monoclinic ZrO2, Hf-La pair (HfZr–LaZr), charge 0, spin 1/2, about C1 symmetry, nucleus: Zr with 7 O at 2.01 to 2.35 Å, 2.12 Å from the atom with the most spin by HSE06 (remark: a lower, rearranged state exists; the isotropic part lacks core polarization) -> axial ⁹¹Zr hyperfine coupling b (A∥ = a + 2b) -0.96 MHz
ordered Hf0.5Zr0.5O2 (No. 7), C-Sc pair (CO–ScHf), polar orthorhombic phase, Hf and Zr in alternate (001) planes, charge +2, spin 1/2, on the O site with 1 Hf and 2 Zr at a mean 2.11 Å, about C1 symmetry, nucleus: Zr with 6 O at 2.02 to 2.35 Å and 1 C at 2.22 Å, 2.22 Å from the atom with the most spin by r2SCAN on HSE06 geometries (remark: the isotropic part lacks core polarization; in a test radical the isotropic part was over 25% off the all-electron value) -> axial ⁹¹Zr hyperfine coupling b (A∥ = a + 2b) -10.9 MHz